Simulation summary

amorphous HfO2 with 6.7 OH per 100 Å² of surface, reaction [CH3S]* + HfCl4 → Cl* + [CH3S]HfCl3 at a full inhibitor layer of methanethiol (bound by MeSH + OH* → CH3S* + H2O; 3.3 per nm²), 1.19 nm² surface unit cell, gas-phase pressure of 10 Pa / transition-state theory on rev-vdW-DF2//r2SCAN+rVV10 (remark: not checked against measurements; from a constrained structure, not a true saddle; one patch of a glass that a learned potential made; the constraint may raise the top; the products lie above the transition state; with estimated vibrations) / log10 of the rate constant of the reaction from the adsorbed state in s⁻¹ (250 °C) 3.5